Simulation summary

Within Stillinger-Weber (force field), Zn3STe2 in P3m1 is found to have an average volume per atom of 25.5 Å3/atom.
Within r2SCAN+D3(BJ), Ga4SeS3 in P3m1 (-1.6% biaxial strain in the (0001) plane) is found to have an energy relative to the unstrained structure of 5.558 meV/atom and an average in-plane normal stress (+ tensile, − compressive) of -2.450 GPa.
CdZnS2 in P-4m2 was studied in GGA-PBE, where its lattice parameter a equals 4.002 Å, its length of lattice vector c equals 5.753 Å, its density equals 4.361 g/cc and its mean nearest-neighbour (NN) spacing equals 2.424 Å.
Within GGA-PBE, scandium tantalate in Cmmm (remark: without LO-TO splitting) is found to have a highest optical phonon frequency at Γ of 791 cm^-1.